Simulation summary

| formula | symmetry | system | method | remark | result |
|---|---|---|---|---|---|
| single oxygen vacancy near the interface between (100)-oriented orthorhombic Hf$_{0.5}$Zr$_{0.5}$O$_2$ and the amorphous SiO$_2$ beneath it | - | depth 4.5 Å into o-Hf$_{0.5}$Zr$_{0.5}$O$_2$ measured from interface 2, 1 Hf + 2 Zr coordination | DFT-r2SCAN | one site in one model; shallow levels aren't counted | preferred charge state with E$_F$ at the top of the valence band of orthorhombic Hf$_{0.5}$Zr$_{0.5}$O$_2$ 2 e; most stable charge state for E$_F$ at the conduction band minimum of orthorhombic Hf$_{0.5}$Zr$_{0.5}$O$_2$ -2 e |
| amorphous form of InGaZnO$_4$ | - | Zn atom (bonded to 4 O and 1 H; to 4 O without the defect; 1.84 Å from the defect) at an O vacancy holding one H (charge -1; as H on metal; the missing O was bonded to 1 Ga and 3 Zn; nearest metals Zn at 1.8 Å, Zn at 1.9 Å, Zn at 2.0 Å, Ga at 3.0 Å and In at 3.3 Å) | LAK on r2SCAN geometries | such values missed their lab check; a learned potential made the glass; it may ionize in a larger cell; metals trap two of the electrons, and in HSE06 such forms are almost never as stable as charge +1 | C_Q (e²qQ/h) of ⁶⁷Zn 21.9 MHz |
| neutral Kr atom interacting with a neutral Ba atom in vacuum | - | lowest-energy electronic solution found, head-on encounter, energy as E$_{CM}$ | scalar-relativistic CCSD(T) | not checked against measurements | minimum approach distance at an energy of 1 eV 2.739 Å; minimum approach distance at an energy of 3 eV 2.390 Å; minimum approach distance at an energy of 10 eV 2.011 Å; minimum approach distance at an energy of 30 eV 1.661 Å; minimum approach distance at an energy of 100 eV 1.286 Å; minimum approach distance at an energy of 300 eV 0.968 Å |
| InSe (monolayer, freestanding) with CO in place of one selenium atom | - | - | DFT-HSE06 | a charge is only barely stable; such values missed their lab check | E(2+/1+) - E$_{VBM}$ 0.03 eV; E$_{CBM}$ - E(2+/1+) 2.24 eV; vacuum-aligned ε(+2/+1) -6.40 eV |
| methyl-terminated OSG (SiCOH) with Me/Si = 1.0 (Si$_{22}$C$_{22}$O$_{33}$H$_{66}$ cell) | - | one triplet O2 molecule, static, min.-energy site, 1 cell, d(center–nearest atom) = 2.17 Å in pristine glass, min. contact d(O···H) = 2.57 Å | r2SCAN+rVV10 | the glass is a bond-switching model; the search can miss sites where the gas takes an electron or reacts | highest harmonic frequency of the guest (host atoms fixed) 1630 cm⁻¹; 2nd highest guest harmonic frequency in the frozen-host approximation 90 cm⁻¹; 3rd largest harmonic wavenumber of the guest species with the host immobilized 90 cm⁻¹; 4th highest harmonic frequency of the guest (host atoms fixed) 80 cm⁻¹; 5th highest harmonic frequency of the guest (host atoms fixed) 50 cm⁻¹; 6th highest harmonic frequency of the guest (host atoms fixed) 40 cm⁻¹ |
| surface reaction CH$_3$OH(ads) + F(ads) → CH$_3$O(ads) + HF(ads) on Mo(110) bearing 7.1 preadsorbed F per nm² | - | A = 1.12 nm² | rev-vdW-DF2 | this method missed its lab check on clean surfaces' barriers; the layer rearranges into a higher form than its reference, and a lower one may exist; an adsorbed state may be short-lived | reverse activation energy relative to the separately adsorbed products 0.46 eV |
| Si dangling bond back-bonded to two Si and one O near the HfSiO$_4$/Si(001) interface | - | 0.6 Å into the Si from interface 2, the lower (001) face of Si against HfSiO4, total charge 0, reaction: Si• + HF → Si-F + H | HISS | one path at one site in one model; the released atom ends up bonded, not free; an end point may not be fully relaxed; more than one step, with one saddle converged; the path dips below its start; not checked against measurements | E$_{TS}$ − E$_{IS}$ 1.38 eV |
| bare wurtzite ZnO(10-10) | - | N atom (in C6H18HfN3; bonded to 2 C and Hf, and to Zn of the surface; one of 2 alike) of the adsorbed product of the step Hf(NMe2)4 → Hf(NMe2)3* + NMe2*, coverage 0.75 per nm² | HSE06 ΔSCF on r2SCAN+rVV10 geometries | not checked against measurements; the product may have lower forms | shift of the nitrogen 1s binding energy from that of nitrogen bonded to 2 C and one Hf in tetrakis(dimethylamino)hafnium vapour 0.60 eV |
| wurtzite GaN | P63mc | vacancy of Ga next to interstitial H, charge -1, spin 1/2, about C1 symmetry, nucleus: Ga with 4 N at 1.93 to 1.95 Å, 1.93 Å from the atom with the most spin | DD-PBE0 on HSE06 geometries | the isotropic part lacks core polarization | A$_{iso}$(⁶⁹Ga) -97.9 MHz; b(⁶⁹Ga) (axial hf term, A∥ = a + 2b) 0.90 MHz |
| [VF$_5$(H$_2$O)] in water | - | octahedral structure, 2S + 1 = 1 | ωB97M-V/SMD//B3LYP-D4 with no outer waters | - | lowest V–F Wiberg bond index 0.83; highest vanadium–fluorine Wiberg bond order 0.93; WBI(V–OH₂) 0.32 |
| wurtzite GaN with Sc on 16.7% of the cation sites | - | stress-free, one quasi-random Ga40Sc8N48 cell, single domain | r2SCAN+rVV10 | this method missed its lab check | piezoelectric tensor component d$_{33}$ 5.8 pm/V; piezoelectric tensor component d$_{31}$ -2.6 pm/V; piezoelectric tensor component d$_{15}$ -3.5 pm/V; effective thin-film piezoelectric constant d33,f, clamped in plane, along c 3.89 pm/V |
| deprotonation of [Cr(H$_2$PO$_4$)(H$_2$O)$_5$]²⁺ in water to give [Cr(HPO$_4$)(H$_2$O)$_5$]⁺ and H⁺ | - | ligand, in any protonation state: phosphate | PBE0-D3(BJ)/SMD//B3LYP-D4 with no outer waters and a literature proton hydration energy | the same calculation in ωB97M-V/SMD missed its lab check; the method's mean absolute error on like measurements is 4.1 log units | pKa value at 25 °C -1.5 |
| amorphous In-Ga-Zn oxide (In:Ga:Zn = 2:1:2) | - | O atom (neighbours Zn at 1.92 Å (which has 5 O), In at 2.01 Å (4 O), In at 2.02 Å (5 O); 3.02 Å from the defect) at an O vacancy (charge +1; the missing O was bonded to 2 In and 1 Zn; nearest metals In at 2.0 Å, In at 2.1 Å, Zn at 2.3 Å, Zn at 2.9 Å and Ga at 3.6 Å) | HSE06 on r2SCAN geometries | not checked against measurements; a learned potential made the glass; it may ionize in a larger cell; this form is never the stable one in HSE06 | A$_{iso}$(¹⁷O) -40.9 MHz; ¹⁷O HFC tensor principal value of least magnitude -33.9 MHz; principal ¹⁷O HFCC (middle in magnitude) -34.0 MHz; principal ¹⁷O hyperfine coupling constant of largest magnitude -54.7 MHz |
| α-Al$_2$O$_3$ | R$\bar{3}$c | pair made of a substitutional N impurity at the O site and an Al vacancy, lowest-energy structure taken separately for each charge | DFT-r2SCAN | not checked against measurements | Ω$_{rel}$ for q = -3 with E$_F$ at the valence-band maximum 8.6 Å^3; relaxation volume ΔV$_{rel}$ of the -3 charge state, Fermi energy at the conduction band edge -15.3 Å^3 |
| gas-phase proton-transfer reaction MoO$_2$I$_2$ + N$_2$H$_4$ → MoO$_2$(NH$_2$NH)I + HI | - | - | ωB97X-D3(BJ) | - | S(TS) − ΣS(isolated starting reactants) at 298 K and 1 bar for step 1 of 2 on the singlet path -184.1 J/(mol K); ΔZPE‡ relative to separated reactants (singlet path, step 1 of 2) 2.9 kJ mol⁻¹ |
| α-cristobalite SiO2(101) with 4.9 single silanols per nm² | - | C atom (in C3H10NOSi; bonded to 3 H and Si) of the adsorbed product of the step O-SiMe2(NMe2)* + H2O → O-SiMe(NMe2)(OH)* + CH4 (earlier: SiMe2(NMe2)2 binds at O-H and loses NMe2 as HNMe2), coverage 0.61 per nm² | HSE06 ΔSCF on r2SCAN+rVV10 geometries | its lab check passed, but had no case like this; the product may have lower forms | C 1s XPS binding energy referred to the vacuum level of the surface before adsorption and calibrated to a single measured peak 290.17 eV |
| an isolated pair of neutral S and Ni atoms | - | lowest electronic state found, relative to the separate atoms | scalar-relativistic r2SCAN | not checked against measurements | interatomic potential at 0.5 Å 856.9 eV; interatomic potential at 0.6 Å 491.7 eV; interatomic potential at 0.7 Å 272.8 eV; interatomic potential at 0.8 Å 152.3 eV; interatomic potential at 0.9 Å 88.42 eV; interatomic potential at 1 Å 53.01 eV |
| monoclinic HfO2(001) on amorphous SiO2 | - | Hf atom (bonded to 7 O at 1.92 to 2.77 Å; 3.2 Å from the defect's centre; 0.6 Å into the monoclinic HfO2 from the interface) at interstitial H (charge -1; 1.2 Å into the monoclinic HfO2 from the interface) in a stack | r2SCAN ΔSCF on HSE06 geometries | atoms' shifts narrowly missed their lab check; one small model of the interface; the frozen core made Hf's shifts 21% too large in test molecules | Hf 4f XPS peak shift on the binding-energy scale, measured from the mean position inside the defect-free monoclinic-phase HfO$_2$ -0.21 eV |
| 4H-SiC | P63mc | O on C's site next to a vacancy of C, 4H polytype, charge +1, spin 1/2, on the hexagonal site of C and the quasi-cubic site of C, about Cs symmetry, nucleus: C with 4 Si at 1.87 to 2.03 Å, 3.42 Å from the atom with the most spin, mean of 2 alike | DFT-HSE06 | - | ¹³C hyperfine A-tensor eigenvalue closest to zero 29.9 MHz; ¹³C hyperfine principal value A$_2$ (intermediate in magnitude) 30.2 MHz; ¹³C hyperfine principal value A$_{zz}$ (largest in magnitude) 45.3 MHz; core-polarization contribution to the ¹³C isotropic hyperfine coupling constant -5.13 MHz |
| amorphous In-Zn-O with In:Zn = 1:1 | - | O atom (bonded to 4 In; 3.81 Å from the defect) at an O vacancy holding one H (charge +1; as H on metal; the missing O was bonded to 3 In and 1 Zn; nearest metals Zn at 2.0 Å, In at 2.2 Å, In at 2.2 Å, In at 2.7 Å and Zn at 3.3 Å) | DFT-r2SCAN | not checked against measurements; a learned potential made the glass; without the cell's charged background, about 0.2 eV higher per unit of positive charge; with the core hole its sign may differ | initial-state O 1s binding energy relative to the average for oxygen in the defect-free film -0.04 eV; initial-state O 1s core-level shift (CLS) from the same atom's binding energy in the pristine structure 0.12 eV |
| Si$_2$N$_2$O | Cmc2$_1$ | pair made of a Si vacancy and interstitial H, charge -2, spin 1/2, about C1 symmetry, nucleus: Si with 1 O at 1.63 Å and 3 N at 1.70 to 1.75 Å, 1.7 Å from the atom with the most spin | DFT-HSE06 | the isotropic part lacks core polarization | isotropic hyperfine constant a(²⁹Si) 23.2 MHz; ²⁹Si anisotropic hyperfine parameter b (with A∥ = a + 2b) -2.55 MHz |
| cyclo[C(CH$_2$CH$_3$)CH$_2$CH$_2$CHCHCH]_ads → cyclo[C(CH$_2$CH$_3$)CH$_2$CHCHCHCH]_ads + H_ads at the ruthenium (0001) surface | - | - | harmonic transition-state theory on optB88-vdW//rev-vdW-DF2 | the same calculation in rev-vdW-DF2 missed its lab check on barriers | log10 of the forward rate constant in s⁻¹ at 200 °C 12.9; log10 of the forward rate constant in s⁻¹ at 300 °C 12.8; log10 of the forward rate constant in s⁻¹ at 400 °C 12.8; log10 of the reverse rate coefficient in s⁻¹ per surface site at 300 °C, for unit coverages of the reacting species 5.7; log10 of the probability of reaction per surface impingement from the gas at 300 °C 0.0 |
| Si adatom on free-standing monolayer 2H-WSe$_2$ | - | - | DFT-HSE06 | such sites, shapes and spins missed their lab check | vertical height of Si above the outermost atomic layer of the monolayer, charge state +1 1.78 Å; Bader net charge on silicon in charge state +1 0.69 e; M$_{tot}$ (spin only, q = 0) 2 Bohr magnetons; nearest-neighbour Si–Se distance in charge state 0 2.38 Å; vertical height of Si above the outermost atomic layer of the monolayer, charge state 0 2.35 Å; Bader net charge on silicon in charge state 0 0.23 e |
| o-HfO$_2$:Si (Pca2₁, 6.25% of cations) with the dopants filling successive neighbouring cation planes stacked along [010] | - | mechanically free Hf$_{30}$Si$_2$O$_{64}$ cell, single-domain switching, spacer layers turning polar and polar layers nonpolar | DFT-PBEsol | the same calculation in r2SCAN+rVV10 missed its lab check; real films switch at far lower fields | forward intrinsic coercive field (maximum-slope estimate from the switching path) 5.1 MV/cm; E$_c$,int from the path's maximum slope, backward direction 7.4 MV/cm |